Simulation summary

Within r2SCAN meta-GGA, an In atom (bonded to 5 O at 2.04 to 2.19 Å) in InGaZnO$_{4}$ with an amorphous structure (pristine, quenched model 1) (remark: such values missed their lab check, which had only other elements; a learned potential made the glass) is found to have a quadrupole coupling C_Q of ¹¹⁵In of 323 MHz and a field-gradient asymmetry η of 0.68.